YbPb (P4/mmm, no. 123), (110) surface, 7.5 Å film
functional: GGA-PBEsol
E_vac − E_F: 3.56 eV

Ti₂Rh₃Cu, (101̄0) surface slab, about 7 Å thick ({211} on the underlying cubic axes), with Ag for the outermost Cu
functional: r²SCAN
E_vac − E_F: 4.02 eV

BaBi₅ (Immm, no. 71), (100) surface, 7.6 Å film
functional: GGA-PBEsol
remark: doubtful: the cell's symmetry or starting geometry may have kept it from a lower structure
E_vac − E_F: 3.80 eV

LaIr₂Al₃ (Cmcm, no. 63), (110) surface, 6.2 Å film
functional: r²SCAN
E_vac − E_F: 3.40 eV

Ti₂MnTe₆, neutral Mn_Te (next to 2 Mn and 1 Ti) in a sheet, 27-atom cell
functional: HLE17
remark: doubtful: a label or description may not fit the structure that was computed
E_vac − E_F: 5.84 eV

LaPdAg₂In₄ (R3̄m, no. 166), (101̄0) surface, 5.4 Å film
functional: r²SCAN+SOC
E_vac − E_F: 3.84 eV

LaYRhCu, (110) film, about 10 Å thick, with Sc for the outermost La
functional: HSE
E_vac − E_F: 3.07 eV

In₂AlPAs₂ (P3̄m1, no. 164), (101̄0) surface, 13.4 Å film
functional: rev-vdW-DF2
E_vac − E_F: 4.61 eV

HfIrGe (Pnma, no. 62), (100) surface, 9.7 Å film
functional: HSEsol
E_vac − E_F: 3.16 eV

MgMo2Si2 (P4/mbm), (100) surface, 13.2 Å film
functional: rev-vdW-DF2
E_vac − E_F: 4.25 eV

Y₂Co₂Zn (Immm, no. 71), (100) surface, 8.1 Å film
functional: N12
E_vac − E_F: 3.02 eV

CaCu₂Al, (112̄0) surface slab, about 10 Å thick
functional: HSE
E_vac − E_F: 3.76 eV